VNbHf (#74) by r2SCAN => max. atomic-sphere spin moment m$_s$ 1.25 Bohr magnetons, total energy of the lowest non-AM ordering minus that of the lowest AM ordering -2.4 meV per magnetic atom
SiTeSe (#12) by r²SCAN+rVV10 (remark: elastically unstable) => elastic stiffness constant C$_{11}$ 29.6 GPa, elastic stiffness constant C$_{12}$ 5.2 GPa, elastic stiffness constant C$_{13}$ 9.1 GPa, elastic stiffness constant C$_{22}$ 120 GPa, elastic stiffness constant C$_{23}$ 10.4 GPa, elastic stiffness constant C$_{33}$ 30.4 GPa
Mg2Co3Ge (P63/mmc) by r2SCAN => mean Bader charge on magnesium atoms 1.59 e, mean Bader charge on cobalt atoms -0.75 e, mean Bader charge on germanium atoms -0.94 e
ScPd4Cu (Cmmm) by r2SCAN => density of states at the Fermi level 0.31 per eV per atom